Simulation summary

compound	space group	functional	wavenumber of the lowest-lying optical phonon at the Brillouin zone centre (negative if imaginary) [cm^-1]
MoPt8	I4/mmm, #139	MEAM (force field)	89.55